An ordered monolayer of the phosphonic acid C11H25O3P (R-PO(OH)2 → RPO3H* + ½ H2, R = undecyl) on bare Ir(111) surface (3.93 molecules/nm², 1 per cell) was studied in r2SCAN+rVV10 on rev-vdW-DF2 geometries (remark: not checked against measurements; a thicker slab probably binds a little more strongly), where its average reaction energy per adsorbate (uncoated surface and gas as reference, negative = favourable) equals -2.35 eV.
Within LAK on r2SCAN geometries, a Zn atom (with a share of the trapped electrons; neighbours O at 2.01, 2.07 and 2.09 Å; nearest metal Zn at 2.61 Å; 1.6 Å from the defect) at an O vacancy (charge 0; the missing O was bonded to 4 Zn; nearest metals Zn at 1.6 Å, Zn at 1.7 Å, Zn at 1.8 Å, Zn at 2.0 Å and Zn at 3.4 Å) in amorphous In-Zn oxide (In:Zn = 1:5) (remark: such values missed their lab check; a learned potential made the glass) is found to have a QCC C_Q for Zn-67 of -12.5 MHz and a η (EFG) of 0.17.